Computed values

Calculations on a sheet of InAl2GaSe6 (+3.6% biaxial strain in its plane) with hybrid DFT (HSE06) yield a calculated smallest direct gap of 1.270 eV. With hybrid DFT (HSE06), we obtain for ordered GeTe₀.₅Se₀.₅ [Pmc2₁, no. 26] (biaxially strained by +2.4% in the (001) plane, cell otherwise fixed) a calculated band gap of 1.12 eV. With DFT (r2SCAN), we obtain for hexagonal lanthanum(III) oxide [P-3m1, no. 164] a density of 6.584 g/cm³, a mean distance to the nearest neighbour of 2.438 Å, a lattice constant a of 3.935 Å, a lattice constant c of 6.127 Å and a mean distance from the La site to its 7 nearest neighbours of 2.533 Å. In the lab, La2O3 (P-3m1) shows a density of 6.51 g/cm³ (theoretical full density) and a = 3.938, c = 6.136 Å (P-3m1, 298 K). With DFT (PBEsol), we obtain for HfSnSi₂O₈ [I-4m2, no. 119] a volume of 10.7 Å³/atom. With PET-MAD-S 1.6 (machine-learned potential), we obtain for a freestanding sheet of boron antimonide (BSb) a lowest optical phonon at the zone centre (negative if imaginary) of -179.2 cm⁻¹. Calculations on Sr₃SiSe [P3m1, no. 156] (pressurized to 4 GPa) with DFT (PBE) yield a change in volume of -13.68 %. With DFT (PBE), we obtain for CdScInO4 [R3m] (-1.5% uniaxial strain along [0001]) an electron effective mass of 0.24 m_e. Calculations on InGaSSe [P3m1] with DFT-LDA yield a calculated band gap of 0.47 eV. With MEAM (force field), we obtain for iron palladium (FePd) [P6₃/mmc, no. 194] (-1% isotropic strain within the (0001) plane) an energy relative to the unstrained cell of 2.754 meV/atom and a mean in-plane stress, positive in tension of -3.328 GPa. Calculations on a freestanding sheet of TaSnSe₄ with DFT (PBEsol) yield a work function of 5.37 eV. With revTPSS, we obtain for a freestanding sheet of ordered HfSe₁.₅S₀.₅ (uniaxial strain of -1.6% parallel to the shortest primitive vector) (remark: doubtful) an electron effective mass of 0.31 m_e. With SevenNet-l3i5 (machine-learned potential), we obtain for NiCuAl₅ [Cm, no. 8] a formation energy of -0.26 eV/atom. Calculations on HfTa₂Nb₂N₅ [I4mm, no. 107] (biaxially strained by +1.5% in the (001) plane, cell otherwise fixed) with DFT (r2SCAN) (remark: doubtful) yield a density of states within about 0.2 eV of the Fermi level of 0.358 states/eV per atom. Calculations on PbSiF6 [R-3] with DFT-LDA yield a formation energy of -3.18 eV/atom. Calculations on ordered Cd₀.₅Zn₀.₅Ga₂O₄ [F-43m, no. 216] (uniaxially strained by +2.4% along [110]) with SCAN yield a volume of 11.0 Å³/atom. With GW (G0W0@PBE), we obtain for HfSSe [P3m1, no. 156] (uniaxial ε_[0001] = +4.5%, ε_⊥ = 0) a calculated band gap of 1.31 eV. Calculations on Ag2Cu3NiSn2 [R3m] (at 3 GPa) with AM05 yield a density of states within about 0.2 eV of the Fermi level of 0.337 states/eV per atom. Calculations on V₃PdHg₈ [P4/mmm, no. 123] with MACE-MPA-0 (machine-learned potential) yield a volume of 19.9 Å³/atom. Calculations on spinel nickel germanate with DFT (r2SCAN) yield a hole mass (harmonic mean over directions) of 1.516 m_e and a largest spin moment on one atom of 1.658 μB. Experimentally, it has an ordered moment of 2.2 μB (spinel, for Ni, neutron diffraction). With DFT (PBEsol), we obtain for Ca₃Ga [Fm-3m, no. 225] (pressurized to 2 GPa) a volume of 27.2 Å³/atom. Calculations on ordered CdS₀.₅Se₀.₅ [P-4m2, no. 115] with Stillinger-Weber (force field) yield a lowest optical phonon at the zone centre (negative if imaginary) of 118.1 cm⁻¹. Calculations on TiV₂NbO₈ [Cmmm, no. 65] with MACE-MPA-0 (machine-learned potential) yield a volume of 11.1 Å³/atom. With SevenNet-0+D3(BJ) (machine-learned potential), we obtain for Lu₄Ti₃O₁₂ [R-3, no. 148] (-1% isotropic strain within the (0001) plane) an energy relative to the unstrained cell of 2.537 meV/atom and a mean in-plane stress, positive in tension of -3.712 GPa. Calculations on B₂NP [P3m1, no. 156] with DFT (PBEsol) yield a hole mass (harmonic mean over directions) of 0.322 m_e. Calculations on Cs₂HgO₂ [I4/mmm, no. 139] (-1% isotropic strain within the (001) plane) with PET-MAD-S 1.6 (machine-learned potential) yield an energy relative to the unstrained cell of 0.564 meV/atom and a mean in-plane stress, positive in tension of -0.318 GPa. With r²SCAN+D3(BJ), we obtain for ordered NbW₀.₅Mo₀.₅S₄ [P3m1, no. 156] (biaxially strained by +3% in the (0001) plane, cell otherwise fixed) (remark: doubtful) a density of states within about 0.4 eV of the Fermi level of 0.357 states/eV per atom. Calculations on NaLaHf₂O₆ [P4/mmm, no. 123] with DFT (PBE) yield a shear modulus (Hill average) of 85.06 GPa, a Young's modulus (Hill average) of 218.4 GPa, an elastic constant C11 of 323.8 GPa, an elastic constant C12 of 64.58 GPa and an elastic constant C13 of 99.50 GPa. Calculations on FePdCo2 [I4/mmm] (-1.2% biaxial strain in the (001) plane) with EAM (force field) yield a volume of 12.3 Å³/atom. With DFT (PBE), we obtain for HfGeSi₂O₈ [Pm, no. 6] (+1.5% isotropic strain within the (010) plane) a hole mass (harmonic mean over directions) of 1.734 m_e. With DFT (PBEsol), we obtain for cubic rubidium sulphide (pressurized to 1 GPa) (remark: without LO-TO splitting) a highest zone-center phonon of 161 cm-1. Calculations on Mg2Zn5O7 [R3m] with DFT-LDA (remark: doubtful: it includes the strain energy of another functional's geometry) yield a formation energy of -1.94 eV/atom. Calculations on SbB₅N₆ [Amm2, no. 38] with PBE+D2 yield a calculated band gap of 0.00 eV.